Computed values

Compound; Case; Method; Remark; E(+5/+4) − E_v, orthorhombic HfO2 [eV]; E(+4/+3) − E_v, orthorhombic HfO2 [eV]; E(+3/+2) − E_v, orthorhombic HfO2 [eV]
(V_O + N) near the interface of amorphous SiO2 with overlying orthorhombic HfO2(100); 0.3 Å deep in the o-phase HfO2, relative to interface 1; TASK; "one site in one model; a metastable level in HSE06; the defect moves or rebonds away from this site; includes a wider rearrangement of the stack; the same calculation in HSE06 missed its lab check"; 1.93; 1.09; 2.01